DFT results

According to r2SCAN, a Se-for-O substitution (SeO) in cubic diindium trioxide (charge +2, atom: In with 4 O at 2.06 to 2.14 Å and 1 Se at 2.45 Å, 2.4 Å from the defect) has a ground-state Bader charge of In of 1.75 e and a Bader charge difference Δq of In (defective minus pristine crystal) of -0.18 e.

According to r²SCAN on r²SCAN+rVV10 geometries, a surface In atom (bonded to 3 O, and to F of the adsorbate; 0.7 Å below the adsorbate-free surface's top heavy atom) beside reacted NF3 (split into NO (with O from the slab, on O), F (on In and Zn) and 2 × F (on Ga)) on clean amorphous InGaZnO₄ (at a coverage of 0.86/nm²) (remark: one small patch, and a learned potential made the glass; other products may be lower) has a ground-state Bader charge of In of 1.88 e and a Bader charge of In with the core hole (hole charge included) of 2.30 e.